First-principles data

[transition-state theory on r2SCAN+rVV10] bare Cu(111) slab, reaction [C4H9S]* + TiBr4 → Br* + [C4H9S]TiBr3 at a full inhibitor layer of butanethiol (bound by BuSH → C4H9S* + ½ H2; 6.1 per nm²), 10 Pa gas pressure, 1.48 nm² cell (remark: not checked against measurements; an inhibitor lifts off the surface, over an unknown barrier; from a constrained structure, not a true saddle; includes a rearrangement of the surface; the top may be a constrained point on the way into the layer; with estimated vibrations): log10(A / s⁻¹) for the reaction from the adsorbed state at 400 °C = 12.7, decadic logarithm of the rate coefficient in s⁻¹ for reaction out of the adsorbed state at 400 °C = -12.3
[transition-state theory on r2SCAN+rVV10] amorphous HfO2 with 6.7 OH/nm², reaction Si3H8 → SiH2(SiH3)* + SiH3*, 10 Pa gas pressure, 1.19 nm² cell (remark: this method missed its lab check on sticking probabilities; a higher saddle may lie on the way; a lower path may exist; one patch of a glass that a learned potential made; other bonds change too; with estimated vibrations): log10(A / s⁻¹) for the reaction from the adsorbed state at 250 °C = 11.0, decadic logarithm of the rate coefficient in s⁻¹ for reaction out of the adsorbed state at 250 °C = 1.2
[transition-state theory on r2SCAN+rVV10] bare Ru(0001), reaction [C4H9S]* + Ru(acac)3 → acac* + [C4H9S]Ru(acac)2 (Ru(acac)3 = tris(acetylacetonato)ruthenium) at a full inhibitor layer of butanethiol (bound by BuSH → C4H9S* + ½ H2; 5.7 per nm²), 1.57 nm² cell, gas at 10 Pa (remark: not checked against measurements; a surface atom is drawn up, over an unknown barrier; an inhibitor lifts off the surface, over an unknown barrier; from a constrained structure, not a true saddle; includes a rearrangement of the surface; its electronic state is in doubt; the top may be a constrained point on the way into the layer; with estimated vibrations): log10(A / s⁻¹) for the reaction from the adsorbed state at 250 °C = 8.6, decadic logarithm of the rate coefficient in s⁻¹ for reaction out of the adsorbed state at 250 °C = -62.1
[transition-state theory on r2SCAN+rVV10] dimerized (100) face of Si0.5Ge0.5 (2×1 reconstruction, every dimer atom singly H-terminated), reaction Ge-H* + Si3H8 → Ge-SiH2(SiH3)* + SiH4, 10 Pa gas pressure, 1.22 nm² cell (remark: this method missed its lab check on sticking probabilities; one random arrangement of the alloy; with estimated vibrations): log10(A / s⁻¹) for the reaction from the adsorbed state at 250 °C = 12.5, decadic logarithm of the rate coefficient in s⁻¹ for reaction out of the adsorbed state at 250 °C = -7.0
[transition-state theory on r2SCAN+rVV10] bare W(110) slab, reaction AlMe2(OiPr) → AlC4H10O* + CH3* (AlMe2(OiPr) = isopropoxodimethylaluminium) at a full inhibitor layer of butanethiol (bound by BuSH → C4H9S* + ½ H2; 6.1 per nm²), less one molecule per cell,, 10 Pa gas pressure, 1.48 nm² cell (remark: not checked against measurements; from a constrained structure, not a true saddle; the inhibitors move aside, over an unknown barrier; the reference layer relaxed to a lower form; the top may be a constrained point on the way into the layer; with estimated vibrations): log10(A / s⁻¹) for the reaction from the adsorbed state at 250 °C = 12.1, decadic logarithm of the rate coefficient in s⁻¹ for reaction out of the adsorbed state at 250 °C = 1.2
[transition-state theory on r2SCAN+rVV10] hydroxylated ZrO2(-111) in the monoclinic phase, with 4.5 bridging OH/nm², reaction O-H* + Ru(cymene)(chd) → O-Ru(cymene)(chd·H)* (Ru(cymene)(chd) = (1,3-cyclohexadiene)(p-cymene)ruthenium), 10 Pa gas pressure, 1.33 nm² cell (remark: this method missed its lab check on sticking probabilities; a lower path may exist; the saddle may be that of another motion; with estimated vibrations): log10(A / s⁻¹) for the reaction from the adsorbed state at 250 °C = 13.3, decadic logarithm of the rate coefficient in s⁻¹ for reaction out of the adsorbed state at 250 °C = 3.3
[transition-state theory on r2SCAN+rVV10] amorphous SiO2 with 4.1 OH/nm², reaction O-[C3H9Si]* + Ir(MeCp)(chd) → O-Ir(chd)* + [C3H9Si]MeCp (Ir(MeCp)(chd) = (1,3-cyclohexadiene)(methylcyclopentadienyl)iridium) at a full inhibitor layer of (dimethylamino)trimethylsilane (bound by SiMe3(NMe2) + H* → SiC3H9* + C2H7N; 2.8 per nm²), 10 Pa gas pressure, 1.45 nm² cell (remark: not checked against measurements; from a constrained structure, not a true saddle; one patch of a glass that a learned potential made; the slab has a lower form; with estimated vibrations): log10(A / s⁻¹) for the reaction from the adsorbed state at 250 °C = 12.7, decadic logarithm of the rate coefficient in s⁻¹ for reaction out of the adsorbed state at 250 °C = -30.2
[transition-state theory on r2SCAN+rVV10] clean (100)-oriented TiN surface, reaction [C8H17O3P]H* + Ru(EtCp)2 → [C8H17O3P]Ru(EtCp)* + EtCpH (Ru(EtCp)2 = bis(ethylcyclopentadienyl)ruthenium) at a full inhibitor layer of octylphosphonic acid (bound by OctPO3H2 → PC8H18O3* + ½ H2; 5.0 per nm²), less one molecule per cell,, 10 Pa gas pressure, 1.78 nm² cell (remark: not checked against measurements; a lower path may exist; from a constrained structure, not a true saddle; its electronic state is in doubt; with estimated vibrations): log10(A / s⁻¹) for the reaction from the adsorbed state at 250 °C = 13.5, decadic logarithm of the rate coefficient in s⁻¹ for reaction out of the adsorbed state at 250 °C = -58.8
[transition-state theory on r2SCAN+rVV10] NH2/NH-terminated amorphous Si3N4 (4.3 NH2/nm², 4.3 NH/nm²), reaction N-H* + Hf(NMe2)4 → N-Hf(NMe2)3* + HNMe2 (Hf(NMe2)4 = tetrakis(dimethylamido)hafnium) at a full inhibitor layer of (3-aminopropyl)triethoxysilane (bound by APTES → SiC9H22NO3* + H*; 1.7 per nm²), 10 Pa gas pressure, 1.16 nm² cell (remark: not checked against measurements; an unconfirmed saddle; its edge-sharing tetrahedra may be unusually reactive; one patch of a glass that a learned potential made; the reference layer relaxed to a lower form; the slab has a lower form; with estimated vibrations): log10(A / s⁻¹) for the reaction from the adsorbed state at 250 °C = 13.1, decadic logarithm of the rate coefficient in s⁻¹ for reaction out of the adsorbed state at 250 °C = 4.5
[transition-state theory on r2SCAN+rVV10] a-TiO2 (4.1 OH nm⁻²) bearing O-Ru(dmpd)* from O-H* + Ru(dmpd)2 → O-Ru(dmpd)* + Hdmpd, reaction Ru(dmpd)* + H2 → RuH* + Hdmpd, 10 Pa gas pressure, 1.46 nm² cell (remark: not checked against measurements; one patch of a glass that a learned potential made; the precursor's own reaction is doubtful; with estimated vibrations): log10(A / s⁻¹) for the reaction from the adsorbed state at 250 °C = 12.7, decadic logarithm of the rate coefficient in s⁻¹ for reaction out of the adsorbed state at 250 °C = 10.1
[transition-state theory on r2SCAN+rVV10] amorphous WO3 with 4.1 OH per nm² (a model of tungsten's native oxide), reaction [C2H5O]* + MoCl5 → Cl* + [C2H5O]MoCl4 at a full inhibitor layer of ethanol (bound by EtOH + OH* → C2H5O* + H2O; 3.4 per nm²), 1.46 nm² cell, gas at 10 Pa (remark: not checked against measurements; a higher saddle may lie on the way; an unconfirmed saddle; one patch of a glass that a learned potential made; with estimated vibrations): log10(A / s⁻¹) for the reaction from the adsorbed state at 400 °C = 13.2, decadic logarithm of the rate coefficient in s⁻¹ for reaction out of the adsorbed state at 400 °C = -1.7
[transition-state theory on r2SCAN+rVV10] (2×1)-reconstructed Si(100) with each dimer capped by one NH2 and one H (NH2 groups all on the same side of the row), reaction N-H* + MoO2Cl2 → N-MoOCl2(OH)*, 10 Pa gas pressure, 1.18 nm² cell (remark: this method missed its lab check on sticking probabilities; a spin crossing wasn't calculated; other bonds change too; the saddle may be that of another motion): log10(A / s⁻¹) for the reaction from the adsorbed state at 250 °C = 12.6, decadic logarithm of the rate coefficient in s⁻¹ for reaction out of the adsorbed state at 250 °C = 7.8
[transition-state theory on r2SCAN+rVV10] bare cubic TaN(100), distorted, reaction [C2H3O2]* + Ta(NMe2)5 → NMe2* + [C2H3O2]Ta(NMe2)4* (Ta(NMe2)5 = pentakis(dimethylamido)tantalum) at a full inhibitor layer of acetic acid (bound by AcOH → C2H3O2* + ½ H2; 5.2 per nm²), less one molecule per cell,, 1.54 nm² cell, gas at 10 Pa (remark: not checked against measurements; from a constrained structure, not a true saddle; the ideal slab's distortion is peculiar to this cell; with estimated vibrations): log10(A / s⁻¹) for the reaction from the adsorbed state at 250 °C = 10.2, decadic logarithm of the rate coefficient in s⁻¹ for reaction out of the adsorbed state at 250 °C = -18.6
[transition-state theory on r2SCAN+rVV10] bare Mo(110) slab, reaction [C8H17S]* + MoO2Cl2 → Cl* + [C8H17S]MoO2Cl* at a full inhibitor layer of 1-octanethiol (bound by OctSH → C8H17S* + ½ H2; 5.9 per nm²), 10 Pa gas pressure, 1.54 nm² cell (remark: not checked against measurements; from a constrained structure, not a true saddle; the top may be a constrained point on the way into the layer; with estimated vibrations): log10(A / s⁻¹) for the reaction from the adsorbed state at 400 °C = 12.2
[transition-state theory on r2SCAN+rVV10] amorphous RuO2 film on Ru(0001) bearing 3.8 OH/nm² (model of the native oxide on Ru), reaction O-H* + Ru(tmm)(CO)3 → O-Ru(CO)3(tmm·H)* (Ru(tmm)(CO)3 = tricarbonyl(trimethylenemethane)ruthenium) at a full inhibitor layer of acetylacetone (enol) (bound by Hacac + OH* → C5H7O2* + H2O; 2.5 per nm²), less one molecule per cell,, 10 Pa gas pressure, 1.57 nm² cell (remark: not checked against measurements; from a constrained structure, not a true saddle; one patch of a glass that a learned potential made; the true top may be higher; with estimated vibrations): log10(A / s⁻¹) for the reaction from the adsorbed state at 250 °C = 12.4, decadic logarithm of the rate coefficient in s⁻¹ for reaction out of the adsorbed state at 250 °C = 1.4, lg(k_rev/s⁻¹), T = 250 °C = 3.6, log10 of the site-normalised forward rate (s⁻¹) at 250 °C, reverse step neglected = -4.5
[transition-state theory on r2SCAN+rVV10] 4H-SiC(0001) surface with each outermost Si atom capped by a single H, reaction Si-H* + Hf(MeCp)2Me(OMe) → Si-Me* + HfH(MeCp)2(OMe) (Hf(MeCp)2Me(OMe) = methoxo(methyl)bis(methylcyclopentadienyl)hafnium), 10 Pa gas pressure, 0.98 nm² cell (remark: this method missed its lab check on sticking probabilities; a lower path may exist; on the hexagonally stacked one of this polytype's two terraces; with estimated vibrations): log10(A / s⁻¹) for the reaction from the adsorbed state at 250 °C = 9.9, decadic logarithm of the rate coefficient in s⁻¹ for reaction out of the adsorbed state at 250 °C = -14.6
[transition-state theory on r2SCAN+rVV10] amorphous Ta2O5 with 4.7 OH/nm², reaction [C6H6N]* + MoCl5 → Cl* + [C6H6N]MoCl4* at a full inhibitor layer of aniline (bound by aniline + OH* → C6H6N* + H2O; 3.9 per nm²), 10 Pa gas pressure, 1.27 nm² cell (remark: not checked against measurements; from a constrained structure, not a true saddle; its electronic state is in doubt; one patch of a glass that a learned potential made; the adsorbed precursor is ionized, so this holds only at about one per cell; the slab has a lower form; the top may be a constrained point on the way into the layer; the top of the way in, as none of the reaction's own was located; with estimated vibrations): log10(A / s⁻¹) for the reaction from the adsorbed state at 400 °C = 12.2, log10 of the site-normalised forward rate (s⁻¹) at 400 °C, reverse step neglected = 0.8
[transition-state theory on r2SCAN+rVV10] amorphous MoO3 surface bearing 4.1 OH groups per square nanometer, a model of the native oxide on Mo metal, reaction Hf(MeCp)2Me2 → HfC13H17* + CH3* (Hf(MeCp)2Me2 = dimethylbis(methylcyclopentadienyl)hafnium), 10 Pa gas pressure, 1.46 nm² cell (remark: this method missed its lab check on sticking probabilities; a higher saddle may lie on the way; a spin crossing wasn't calculated; its electronic state is in doubt; one patch of a glass that a learned potential made; the path was followed in a higher electronic state; with estimated vibrations): log10(A / s⁻¹) for the reaction from the adsorbed state at 250 °C = 12.0, decadic logarithm of the rate coefficient in s⁻¹ for reaction out of the adsorbed state at 250 °C = 4.6
[transition-state theory on r2SCAN+rVV10] Ge(100)-(2×1), with one H on each dimer atom, reaction Ge-H* + Ru(EtCp)2 → Ge-Ru(EtCp)* + EtCpH (Ru(EtCp)2 = bis(ethylcyclopentadienyl)ruthenium), 1.28 nm² cell, gas at 10 Pa (remark: this method missed its lab check on sticking probabilities; a lower path may exist; with estimated vibrations): log10(A / s⁻¹) for the reaction from the adsorbed state at 250 °C = 12.6, decadic logarithm of the rate coefficient in s⁻¹ for reaction out of the adsorbed state at 250 °C = -1.8
[transition-state theory on r2SCAN+rVV10] amorphous Al2O3 with 7.2 OH/nm², reaction Ru(acac)2(CO)2 → Ru(acac)2(CO)* + CO (Ru(acac)2(CO)2 = bis(acetylacetonato)dicarbonylruthenium), 10 Pa gas pressure, 2.22 nm² cell (remark: this method missed its lab check on sticking probabilities; a higher saddle may lie on the way; an unconfirmed saddle; an upper limit; one patch of a glass that a learned potential made; the slab has a lower form; with estimated vibrations): log10(A / s⁻¹) for the reaction from the adsorbed state at 250 °C = 13.9, decadic logarithm of the rate coefficient in s⁻¹ for reaction out of the adsorbed state at 250 °C = -6.1
[transition-state theory on r2SCAN+rVV10] OH-terminated wz-CoO(0001), 5.7 bridge-bonded OH per nm², a model for cobalt's native oxide, reaction [C4H9O3P]* + Ru(tmm)(CO)3 → [C4H9O3P]Ru(tmm)(CO)2* + CO (Ru(tmm)(CO)3 = tricarbonyl(trimethylenemethane)ruthenium) at a full inhibitor layer of butylphosphonic acid (bound by BuPO3H2 → PC4H10O3* + H*; 2.8 per nm²), less one molecule per cell,, 10 Pa gas pressure, 1.40 nm² cell (remark: not checked against measurements; an unconfirmed saddle; with estimated vibrations): log10(A / s⁻¹) for the reaction from the adsorbed state at 250 °C = 13.3, decadic logarithm of the rate coefficient in s⁻¹ for reaction out of the adsorbed state at 250 °C = -6.1